DFT results

* Bi₂AuAs (space group R3̄m, rhombohedral): r²SCAN+rVV10 CIELAB lightness L* 95, a* value 0.00, CIE 1976 b* coordinate 0.00, CIELAB chroma 0.00
* ZnAu₂Zr (space group Fm3̄m, cubic): r²SCAN CIELAB lightness L* 74, a* value -3, CIE 1976 b* coordinate 1, CIELAB chroma 3
* Ga₂Ca₆NF (space group Fm3̄m, cubic): r²SCAN CIELAB lightness L* 61, a* value 6, CIE 1976 b* coordinate -14, CIELAB chroma 15
* PdThLiGe₂ (space group I4̄m2, tetragonal): r²SCAN CIELAB lightness L* 74, a* value 1, CIE 1976 b* coordinate 0.00, CIELAB chroma 1
* AgPt₆Mg₅ (space group Immm, orthorhombic): r²SCAN CIELAB lightness L* 82, a* value -1, CIE 1976 b* coordinate 4, CIELAB chroma 4
* AuAg₃Sc (space group Cm, monoclinic): r²SCAN CIELAB lightness L* 80, a* value -1, CIE 1976 b* coordinate 4, CIELAB chroma 5
* MgPd3 (space group Fm-3m): r²SCAN CIELAB lightness L* 82, a* value 0.00, CIE 1976 b* coordinate 7, CIELAB chroma 7
* SnPt₆Y (space group P4/mmm, tetragonal): r²SCAN CIELAB lightness L* 80, a* value 3, CIE 1976 b* coordinate -5, CIELAB chroma 5